Simulation summary

We ran r2SCAN+SOC on ZnNb2Ta3 (P4/mmm) and found that its DOS within ~0.2 eV of EF is 0.921 states/eV per atom.
We ran HSE12s on AlAuMo (I4mm) and found that its DOS within ~0.2 eV of EF is 0.370 states/eV per atom and its average vF is 4.944 10⁵ m/s.
When Pt4Ti3 (I4/mmm) (-0.8% [100] uniaxial strain) is calculated with HSEsol, the DOS within ~0.2 eV of EF is 0.495 states/eV per atom, the elastic strain energy is 0.350 meV per atom and the axial stress under uniaxial loading (tensile positive) is -0.865 GPa.
We ran SG4 on Ir2TaMg (Fm-3m) and found that its DOS within ~0.2 eV of EF is 0.924 states/eV per atom and its average vF is 3.128 10⁵ m/s.